Relaxed structures from a DFT study of Cd on In's site in InP (F-43m)

They can include metastable forms and reference structures, such as a clean host or a free molecule. Learned potentials proposed many of the starting structures, and made any amorphous part.

A periodic cell (CdIn127P128, charge -1), relaxed in HSE06:
256
Lattice="-11.8044 11.8044 11.8044 11.8044 -11.8044 11.8044 11.8044 11.8044 -11.8044" pbc="T T T"
In 11.832 8.865 -8.865
In 8.864 11.831 -8.864
P 7.379 7.38 -7.38
P 13.279 7.37 -7.37
P 10.329 10.329 -7.388
P 7.369 13.279 -7.369
In 5.905 5.905 -5.905
In 11.806 5.9 -5.9
In 8.86 8.861 -5.912
In 5.899 11.807 -5.899
P 7.379 4.428 -4.428
P 13.279 4.423 -4.423
P 4.428 7.379 -4.428
P 10.328 7.379 -4.428
P 7.379 10.328 -4.428
P 4.422 13.28 -4.422
In 5.898 2.953 -2.953
In 2.953 5.898 -2.953
In 8.854 5.904 -2.953
In 14.757 5.9 -2.95
In 5.904 8.854 -2.953
In 11.806 8.855 -2.956
In 8.854 11.806 -2.956
In 5.9 14.758 -2.95
In 11.804 2.948 -2.948
In 17.716 2.944 -2.944
In 2.948 11.804 -2.948
In 2.944 17.717 -2.944
P 1.479 1.479 -1.479
P 7.372 1.475 -1.475
P 13.282 1.474 -1.474
P 19.193 1.475 -1.475
P 4.434 4.434 -1.475
P 10.327 4.426 -1.475
P 16.233 4.425 -1.476
P 1.475 7.372 -1.475
P 7.381 7.381 -1.475
P 13.279 7.378 -1.477
P 4.426 10.328 -1.475
P 10.33 10.33 -1.478
P 1.474 13.282 -1.474
P 7.378 13.279 -1.477
P 4.425 16.233 -1.476
P 1.475 19.193 -1.475
Cd -0.001 0.001 0.002
In 5.887 0 0
In 11.804 0 0
In 17.722 0 0
In 2.939 2.939 -0.027
In 8.848 2.95 -0.002
In 14.76 2.95 0.001
In 0 5.886 0
In 5.904 5.904 -0.002
In 11.804 5.902 0
In 2.949 8.848 -0.001
In 8.856 8.856 0
In 0 11.804 0
In 5.902 11.804 0
In 2.949 14.76 0.001
In 0 17.722 0
P 1.48 -1.48 1.48
P 7.372 -1.475 1.475
P 13.282 -1.474 1.474
P 19.193 -1.475 1.475
P -1.481 1.481 1.481
P 4.416 1.475 1.475
P 10.326 1.474 1.474
P 16.236 1.475 1.475
P 1.475 4.415 1.475
P 7.375 4.426 1.476
P 13.281 4.426 1.475
P -1.475 7.372 1.475
P 4.425 7.376 1.476
P 10.329 7.378 1.477
P 1.474 10.326 1.474
P 7.378 10.329 1.477
P -1.474 13.282 1.474
P 4.426 13.281 1.475
P 1.474 16.236 1.475
P -1.475 19.193 1.475
In 11.804 -2.948 2.948
In 17.716 -2.944 2.944
In 2.939 -0.027 2.94
In 8.848 -0.002 2.95
In 14.76 0.001 2.95
In -0.028 2.94 2.941
In 5.892 2.944 2.944
In 11.804 2.948 2.948
In 2.944 5.892 2.944
In -0.002 8.848 2.95
In -2.948 11.804 2.948
In 2.948 11.804 2.948
In 0.001 14.76 2.95
In -2.944 17.717 2.944
In 5.897 -2.953 2.953
In 17.71 2.953 2.953
In -2.953 5.898 2.954
In 8.851 5.9 2.95
In 14.754 5.904 2.953
In 5.9 8.851 2.95
In 11.803 8.854 2.956
In 8.854 11.803 2.956
In 5.904 14.754 2.953
In 2.953 17.711 2.953
P 7.379 -4.428 4.428
P 13.279 -4.423 4.423
P 4.434 -1.474 4.435
P 10.327 -1.475 4.426
P 16.233 -1.476 4.425
P 1.475 1.475 4.416
P 7.376 1.476 4.425
P 13.28 1.475 4.426
P -1.475 4.435 4.436
P 4.424 4.425 4.425
P 10.329 4.423 4.423
P 16.229 4.428 4.428
P -4.428 7.379 4.428
P 1.476 7.376 4.425
P 7.376 7.376 4.425
P 13.28 7.379 4.429
P -1.475 10.327 4.426
P 4.422 10.329 4.423
P 10.329 10.329 4.432
P -4.423 13.279 4.422
P 1.475 13.281 4.426
P 7.379 13.28 4.428
P -1.476 16.233 4.425
P 4.428 16.229 4.428
In 5.905 -5.905 5.905
In 11.807 -5.9 5.9
In 2.953 -2.953 5.898
In 8.854 -2.953 5.905
In 14.757 -2.95 5.9
In 0 0 5.887
In 5.905 -0.002 5.905
In 11.804 0 5.902
In 2.943 2.944 5.892
In -2.954 2.953 5.898
In 8.851 2.95 5.9
In 14.754 2.953 5.904
In -5.905 5.905 5.905
In -0.002 5.905 5.905
In 5.899 5.899 5.899
In 11.802 5.9 5.9
In -2.953 8.854 5.904
In 2.95 8.851 5.9
In 8.851 8.851 5.907
In -5.899 11.806 5.899
In 0 11.804 5.902
In 5.899 11.802 5.9
In -2.95 14.757 5.9
In 2.953 14.754 5.904
P 7.38 -7.38 7.38
P 13.279 -7.37 7.37
P 4.428 -4.428 7.379
P 10.328 -4.429 7.379
P 1.475 -1.475 7.373
P 7.382 -1.475 7.382
P 13.279 -1.477 7.379
P -1.475 1.475 7.373
P 4.425 1.476 7.376
P 10.329 1.477 7.378
P -4.428 4.428 7.379
P 1.476 4.426 7.376
P 7.376 4.425 7.377
P 13.28 4.429 7.379
P -7.38 7.38 7.38
P -1.476 7.382 7.382
P 4.425 7.377 7.376
P 10.33 7.37 7.37
P -4.429 10.328 7.379
P 1.476 10.329 7.378
P 7.37 10.33 7.37
P -7.37 13.279 7.37
P -1.477 13.279 7.378
P 4.428 13.28 7.379
In 2.949 -0.001 8.849
In -0.002 2.95 8.848
In 11.832 -8.866 8.865
In 8.861 -5.913 8.861
In 5.904 -2.953 8.854
In 11.806 -2.956 8.855
In 8.856 0 8.856
In 5.9 2.95 8.851
In 11.803 2.956 8.855
In -2.954 5.904 8.854
In 2.95 5.9 8.851
In 8.851 5.907 8.851
In -5.912 8.86 8.86
In 0 8.856 8.856
In 5.906 8.851 8.851
In 11.778 8.866 8.865
In -8.865 11.831 8.865
In -2.956 11.806 8.855
In 2.956 11.803 8.855
In 8.866 11.778 8.865
P 10.33 -7.389 10.33
P 7.379 -4.429 10.328
P 4.426 -1.475 10.328
P 10.33 -1.478 10.331
P 1.474 1.474 10.327
P 7.378 1.477 10.329
P -1.475 4.426 10.328
P 4.423 4.423 10.329
P 10.329 4.432 10.33
P -4.429 7.379 10.328
P 1.476 7.378 10.329
P 7.37 7.37 10.33
P -7.388 10.329 10.329
P -1.478 10.33 10.33
P 4.432 10.329 10.329
P 10.325 10.325 10.325
In 8.864 -8.864 11.832
In 5.899 -5.899 11.807
In 8.854 -2.957 11.806
In 2.948 -2.948 11.805
In 0 0 11.804
In 5.902 0 11.804
In -2.949 2.948 11.804
In 2.948 2.948 11.804
In 8.854 2.956 11.803
In -5.9 5.9 11.807
In 0 5.902 11.804
In 5.9 5.9 11.802
In -8.864 8.865 11.831
In -2.956 8.854 11.806
In 2.956 8.855 11.803
In 8.865 8.866 11.777
P 7.369 -7.369 13.28
P 4.422 -4.423 13.28
P 1.474 -1.474 13.282
P 7.378 -1.477 13.279
P -1.474 1.474 13.282
P 4.426 1.475 13.281
P -4.423 4.423 13.28
P 1.475 4.426 13.281
P 7.379 4.429 13.28
P -7.37 7.37 13.279
P -1.477 7.378 13.279
P 4.428 7.379 13.28
In 5.9 -2.95 14.758
In 2.95 0.001 14.76
In 0.001 2.95 14.76
In 5.904 2.953 14.754
In -2.951 5.9 14.758
In 2.953 5.904 14.754
P 4.425 -1.476 16.233
P 1.475 1.475 16.236
P -1.476 4.425 16.233
P 4.428 4.428 16.229
In 2.944 -2.944 17.716
In 0 0 17.721
In -2.944 2.944 17.716
In 2.953 2.953 17.711
P 1.475 -1.475 19.192
P -1.475 1.475 19.192

A periodic cell (CdIn127P128, charge -1), relaxed in DD-r2SCAN (10.3% exact exchange):
256
Lattice="-11.784 11.784 11.784 11.784 -11.784 11.784 11.784 11.784 -11.784" pbc="T T T"
In 11.81 8.85 -8.85
In 8.85 11.811 -8.85
P 7.366 7.367 -7.366
P 13.255 7.357 -7.357
P 10.311 10.311 -7.375
P 7.356 13.256 -7.357
In 5.894 5.895 -5.895
In 11.786 5.889 -5.889
In 8.845 8.845 -5.901
In 5.889 11.786 -5.889
P 7.366 4.42 -4.42
P 13.256 4.415 -4.415
P 4.42 7.367 -4.42
P 10.31 7.366 -4.42
P 7.366 10.31 -4.42
P 4.414 13.257 -4.414
In 11.785 8.839 -2.95
In 8.839 11.786 -2.95
In 5.887 2.948 -2.948
In 11.783 2.943 -2.943
In 17.685 2.939 -2.939
In 2.948 5.888 -2.948
In 8.838 5.894 -2.948
In 14.731 5.89 -2.945
In 5.894 8.839 -2.948
In 2.943 11.784 -2.943
In 5.889 14.732 -2.945
In 2.938 17.686 -2.938
P 1.476 1.476 -1.476
P 7.36 1.473 -1.472
P 13.258 1.472 -1.471
P 19.159 1.473 -1.472
P 4.426 4.427 -1.471
P 10.309 4.419 -1.472
P 16.204 4.418 -1.473
P 1.472 7.36 -1.472
P 7.369 7.369 -1.472
P 13.256 7.365 -1.474
P 4.418 10.31 -1.472
P 10.312 10.312 -1.475
P 1.471 13.259 -1.471
P 7.365 13.257 -1.474
P 4.417 16.205 -1.473
P 1.472 19.16 -1.472
Cd -0.001 0 0.001
In 5.876 0 0
In 11.783 0 0
In 17.691 0 0
In 2.933 2.934 -0.026
In 8.833 2.945 -0.001
In 14.734 2.945 0.002
In -0.001 5.877 0
In 5.894 5.895 -0.002
In 11.783 5.892 0
In 2.944 8.833 -0.001
In 8.84 8.841 0
In -0.001 11.784 0
In 5.891 11.784 0
In 2.944 14.735 0.002
In 0 17.691 0
P 1.476 -1.476 1.477
P 7.36 -1.472 1.473
P 13.258 -1.472 1.472
P 19.159 -1.473 1.473
P -1.477 1.476 1.477
P 4.408 1.473 1.473
P 10.308 1.472 1.472
P 16.207 1.473 1.473
P 1.472 4.409 1.473
P 7.363 4.418 1.474
P 13.258 4.419 1.473
P -1.473 7.36 1.473
P 4.417 7.363 1.474
P 10.311 7.365 1.474
P 1.471 10.309 1.472
P 7.365 10.312 1.474
P -1.472 13.259 1.472
P 4.418 13.258 1.473
P 1.472 16.208 1.473
P -1.473 19.16 1.473
In 5.887 -2.948 2.949
In 11.783 -2.943 2.944
In 17.685 -2.939 2.939
In 2.933 -0.027 2.934
In 8.833 -0.001 2.945
In 14.734 0.001 2.945
In -0.027 2.934 2.934
In 5.882 2.939 2.939
In 11.783 2.943 2.944
In 17.68 2.948 2.949
In -2.949 5.888 2.949
In 2.938 5.882 2.939
In 8.836 5.89 2.946
In 14.729 5.894 2.948
In -0.002 8.833 2.945
In 5.889 8.836 2.946
In -2.944 11.784 2.944
In 2.943 11.784 2.944
In 0.001 14.735 2.945
In 5.893 14.729 2.948
In -2.939 17.686 2.939
In 2.948 17.68 2.949
In 11.782 8.839 2.951
In 8.839 11.783 2.951
P 7.366 -4.42 4.421
P 13.256 -4.415 4.415
P 4.426 -1.472 4.428
P 10.309 -1.472 4.419
P 16.204 -1.474 4.418
P 1.472 1.473 4.409
P 7.363 1.474 4.418
P 13.258 1.473 4.419
P -1.472 4.427 4.428
P 4.417 4.417 4.418
P 10.311 4.415 4.415
P 16.201 4.42 4.421
P -4.421 7.367 4.421
P 1.473 7.363 4.418
P 7.363 7.364 4.418
P 13.257 7.366 4.421
P -1.473 10.31 4.419
P 4.414 10.311 4.415
P 10.311 10.312 4.424
P -4.415 13.257 4.415
P 1.472 13.258 4.419
P 7.365 13.258 4.421
P -1.474 16.205 4.418
P 4.42 16.201 4.421
In 5.894 -5.895 5.895
In 11.786 -5.889 5.89
In 2.948 -2.948 5.888
In 8.838 -2.948 5.895
In 14.731 -2.945 5.89
In -0.001 0 5.877
In 5.894 -0.002 5.895
In 11.783 0 5.893
In -2.949 2.948 5.888
In 2.938 2.939 5.883
In 8.836 2.945 5.89
In 14.729 2.948 5.894
In -5.895 5.895 5.895
In -0.003 5.895 5.895
In 5.889 5.889 5.89
In 11.781 5.889 5.89
In -2.948 8.839 5.894
In 2.945 8.836 5.89
In 8.835 8.836 5.897
In -5.89 11.786 5.89
In -0.001 11.784 5.892
In 5.889 11.782 5.89
In -2.946 14.732 5.89
In 2.947 14.729 5.894
P 7.366 -7.367 7.367
P 13.255 -7.357 7.357
P 4.42 -4.42 7.367
P 10.31 -4.421 7.367
P 1.472 -1.472 7.361
P 7.369 -1.473 7.37
P 13.256 -1.474 7.366
P -1.473 1.473 7.361
P 4.417 1.474 7.364
P 10.311 1.474 7.366
P -4.421 4.42 7.367
P 1.473 4.418 7.364
P 7.363 4.417 7.364
P 13.257 4.421 7.366
P -7.367 7.367 7.367
P -1.473 7.369 7.37
P 4.417 7.364 7.364
P 10.312 7.357 7.357
P -4.421 10.31 7.366
P 1.474 10.312 7.366
P 7.356 10.312 7.357
P -7.358 13.256 7.357
P -1.475 13.257 7.366
P 4.42 13.258 7.366
In 8.845 -5.902 8.846
In 11.785 -2.951 8.84
In 5.893 -2.948 8.839
In 2.944 -0.001 8.834
In 8.84 0 8.841
In -0.002 2.945 8.834
In 5.889 2.945 8.837
In 11.782 2.951 8.84
In -2.948 5.894 8.839
In 2.945 5.89 8.837
In 8.835 5.896 8.836
In -5.902 8.845 8.845
In -0.001 8.841 8.841
In 5.896 8.836 8.836
In -2.951 11.785 8.84
In 2.95 11.783 8.84
In 11.81 -8.85 8.851
In 11.757 8.85 8.851
In -8.851 11.811 8.851
In 8.85 11.757 8.851
P 10.311 -7.376 10.312
P 7.365 -4.421 10.311
P 4.418 -1.472 10.31
P 10.312 -1.475 10.313
P 1.471 1.472 10.309
P 7.365 1.474 10.312
P -1.473 4.419 10.31
P 4.414 4.415 10.312
P 10.311 4.424 10.312
P -4.421 7.366 10.311
P 1.474 7.366 10.312
P 7.357 7.357 10.313
P -7.376 10.311 10.312
P -1.476 10.312 10.313
P 4.423 10.312 10.312
P 10.307 10.308 10.308
In 8.85 -8.85 11.811
In 5.889 -5.889 11.786
In 8.839 -2.951 11.786
In 2.943 -2.943 11.784
In -0.001 0 11.784
In 5.891 0 11.784
In -2.944 2.943 11.784
In 2.943 2.943 11.784
In 8.839 2.951 11.783
In -5.89 5.889 11.787
In -0.001 5.892 11.785
In 5.889 5.889 11.782
In -2.951 8.839 11.786
In 2.95 8.839 11.783
In -8.851 8.85 11.811
In 8.85 8.85 11.758
P 7.356 -7.357 13.256
P 4.414 -4.415 13.257
P 1.471 -1.472 13.259
P 7.365 -1.474 13.257
P -1.472 1.472 13.259
P 4.418 1.473 13.258
P -4.415 4.415 13.257
P 1.472 4.419 13.259
P 7.366 4.421 13.258
P -7.358 7.357 13.256
P -1.475 7.366 13.257
P 4.42 7.366 13.258
In 5.889 -2.945 14.732
In 2.944 0.001 14.735
In 0.001 2.945 14.735
In 5.894 2.948 14.73
In -2.946 5.89 14.732
In 2.947 5.894 14.73
P 4.417 -1.474 16.205
P 1.472 1.473 16.208
P -1.474 4.418 16.205
P 4.42 4.42 16.202
In 2.938 -2.939 17.686
In -0.001 0 17.691
In -2.939 2.939 17.686
In 2.948 2.948 17.681
P 1.472 -1.473 19.16
P -1.473 1.473 19.16

A periodic cell (CdIn127P128, charge -1), relaxed in r2SCAN:
256
Lattice="-11.8135 11.8135 11.8135 11.8135 -11.8135 11.8135 11.8135 11.8135 -11.8135" pbc="T T T"
In 11.84 8.873 -8.872
In 8.872 11.841 -8.872
P 7.385 7.386 -7.385
P 13.289 7.376 -7.375
P 10.337 10.338 -7.394
P 7.375 13.289 -7.375
In 5.909 5.91 -5.91
In 11.815 5.904 -5.904
In 8.867 8.868 -5.916
In 5.903 11.816 -5.903
P 7.385 4.431 -4.431
P 13.289 4.426 -4.426
P 4.431 7.385 -4.431
P 10.336 7.385 -4.432
P 7.384 10.336 -4.432
P 4.425 13.29 -4.425
In 5.902 2.956 -2.955
In 11.813 2.951 -2.95
In 2.955 5.903 -2.955
In 8.861 5.909 -2.955
In 14.768 5.905 -2.952
In 5.908 8.861 -2.955
In 11.814 8.861 -2.958
In 2.95 11.814 -2.95
In 8.861 11.815 -2.958
In 5.904 14.769 -2.952
In 17.73 2.946 -2.946
In 2.945 17.73 -2.946
P 1.477 1.478 -1.477
P 7.378 1.476 -1.476
P 13.292 1.475 -1.475
P 19.208 1.476 -1.476
P 4.437 4.438 -1.475
P 10.335 4.43 -1.476
P 16.245 4.429 -1.477
P 1.476 7.378 -1.476
P 7.387 7.387 -1.476
P 13.289 7.384 -1.477
P 4.429 10.336 -1.476
P 10.338 10.338 -1.478
P 1.475 13.292 -1.475
P 7.383 13.29 -1.477
P 4.428 16.246 -1.477
P 1.476 19.208 -1.476
Cd -0.001 0 0.001
In 5.891 0 0
In 11.813 0 0
In 17.735 0 0
In 2.94 2.941 -0.027
In 8.855 2.952 -0.001
In 14.771 2.952 0.002
In 0 5.891 0
In 5.909 5.909 -0.002
In 11.813 5.907 0
In 2.952 8.855 -0.001
In 8.862 8.863 0
In -0.001 11.814 0
In 5.906 11.814 0
In 2.952 14.772 0.002
In 0 17.736 0.001
P 1.477 -1.477 1.478
P 7.378 -1.476 1.477
P 13.292 -1.475 1.476
P 19.208 -1.476 1.477
P -1.478 1.478 1.478
P 4.418 1.476 1.477
P 10.334 1.475 1.476
P 16.248 1.476 1.477
P 1.476 4.419 1.477
P 7.381 4.429 1.478
P 13.291 4.43 1.477
P -1.477 7.378 1.477
P 4.428 7.381 1.478
P 10.337 7.384 1.478
P 1.475 10.335 1.476
P 7.383 10.337 1.478
P -1.476 13.292 1.476
P 4.429 13.291 1.477
P 1.476 16.249 1.477
P -1.477 19.208 1.477
In 17.73 -2.946 2.947
In 2.94 -0.027 2.942
In -0.028 2.941 2.941
In 5.896 2.946 2.947
In 2.946 5.897 2.947
In -2.946 17.731 2.946
In 5.902 -2.956 2.956
In 11.813 -2.95 2.951
In 8.855 -0.001 2.953
In 14.771 0.002 2.953
In 11.813 2.951 2.951
In 17.724 2.956 2.956
In -2.956 5.903 2.956
In 8.858 5.905 2.953
In 14.765 5.909 2.956
In -0.002 8.855 2.953
In 5.904 8.858 2.953
In 11.811 8.861 2.958
In -2.951 11.814 2.951
In 2.95 11.813 2.951
In 8.861 11.812 2.959
In 0.001 14.772 2.953
In 5.908 14.766 2.956
In 2.955 17.724 2.956
P 7.385 -4.431 4.432
P 13.29 -4.426 4.426
P 4.437 -1.475 4.438
P 10.335 -1.476 4.43
P 16.245 -1.477 4.429
P 1.476 1.476 4.42
P 7.381 1.477 4.429
P 13.291 1.476 4.43
P -1.476 4.438 4.438
P 4.428 4.428 4.429
P 10.336 4.426 4.426
P 16.241 4.432 4.432
P -4.432 7.385 4.432
P 1.477 7.381 4.429
P 7.382 7.382 4.429
P 13.29 7.385 4.432
P -1.477 10.336 4.43
P 4.425 10.337 4.426
P 10.337 10.337 4.435
P -4.427 13.29 4.426
P 1.476 13.291 4.43
P 7.384 13.291 4.432
P -1.478 16.246 4.429
P 4.431 16.242 4.432
In 5.909 -5.91 5.91
In 11.815 -5.904 5.904
In 2.955 -2.956 5.903
In 8.861 -2.955 5.91
In 14.768 -2.952 5.905
In -0.001 0 5.892
In 5.909 -0.002 5.91
In 11.813 0 5.907
In 2.946 2.946 5.897
In -2.956 2.956 5.903
In 8.858 2.952 5.905
In 14.765 2.956 5.909
In -5.91 5.91 5.91
In -0.003 5.91 5.91
In 5.903 5.904 5.904
In 11.811 5.904 5.904
In -2.956 8.861 5.909
In 2.952 8.858 5.905
In 8.857 8.858 5.911
In -5.905 11.816 5.904
In -0.001 11.813 5.907
In 5.904 11.811 5.904
In -2.953 14.769 5.905
In 2.955 14.766 5.909
P 7.385 -7.386 7.386
P 13.289 -7.376 7.376
P 4.431 -4.432 7.386
P 10.336 -4.432 7.385
P 1.476 -1.476 7.379
P 7.387 -1.476 7.388
P 13.289 -1.478 7.384
P -1.477 1.476 7.379
P 4.428 1.477 7.382
P 10.337 1.478 7.384
P -4.432 4.432 7.386
P 1.477 4.429 7.382
P 7.382 4.429 7.383
P 13.29 4.432 7.385
P -7.386 7.385 7.386
P -1.477 7.388 7.388
P 4.428 7.382 7.383
P 10.337 7.376 7.376
P -4.433 10.336 7.385
P 1.477 10.337 7.384
P 7.375 10.338 7.376
P -7.376 13.289 7.376
P -1.478 13.29 7.384
P 4.432 13.291 7.385
In 11.84 -8.873 8.873
In 8.867 -5.917 8.868
In 5.908 -2.955 8.862
In 11.814 -2.958 8.862
In 2.952 -0.001 8.856
In 8.862 0 8.864
In -0.002 2.952 8.856
In 5.904 2.953 8.859
In 11.811 2.958 8.862
In -2.956 5.909 8.862
In 2.952 5.905 8.859
In 8.857 5.911 8.858
In -5.917 8.868 8.868
In -0.001 8.863 8.863
In 5.91 8.858 8.858
In 11.786 8.873 8.873
In -8.873 11.841 8.873
In -2.959 11.815 8.862
In 2.958 11.812 8.862
In 8.872 11.786 8.873
P 10.337 -7.395 10.338
P 7.384 -4.432 10.337
P 4.429 -1.476 10.336
P 10.338 -1.479 10.339
P 1.475 1.475 10.335
P 7.383 1.478 10.338
P -1.477 4.43 10.336
P 4.426 4.426 10.338
P 10.337 4.435 10.338
P -4.433 7.385 10.337
P 1.477 7.384 10.338
P 7.375 7.376 10.338
P -7.395 10.337 10.338
P -1.479 10.338 10.339
P 4.435 10.337 10.338
P 10.335 10.336 10.336
In 8.872 -8.873 11.841
In 5.903 -5.904 11.816
In 2.95 -2.951 11.814
In 8.861 -2.958 11.815
In -0.001 0 11.814
In 5.906 0 11.814
In -2.951 2.951 11.814
In 2.95 2.951 11.814
In 8.861 2.958 11.813
In -5.905 5.904 11.816
In -0.001 5.907 11.814
In 5.904 5.904 11.812
In -8.873 8.873 11.841
In -2.959 8.861 11.816
In 2.958 8.861 11.813
In 8.872 8.873 11.787
P 7.375 -7.376 13.29
P 4.425 -4.426 13.29
P 1.475 -1.475 13.293
P 7.383 -1.478 13.29
P -1.476 1.475 13.293
P 4.429 1.476 13.292
P -4.427 4.426 13.291
P 1.476 4.43 13.292
P 7.384 4.432 13.291
P -7.376 7.376 13.29
P -1.478 7.384 13.29
P 4.432 7.385 13.291
In 5.904 -2.952 14.769
In 2.952 0.002 14.772
In 0.001 2.952 14.772
In 5.908 2.956 14.766
In -2.953 5.905 14.769
In 2.955 5.909 14.766
P 4.428 -1.477 16.246
P 1.476 1.476 16.249
P -1.478 4.429 16.246
P 4.431 4.432 16.242
In 2.946 -2.946 17.731
In -0.001 0 17.736
In -2.947 2.946 17.731
In 2.955 2.956 17.725
P 1.476 -1.476 19.208
P -1.477 1.476 19.208
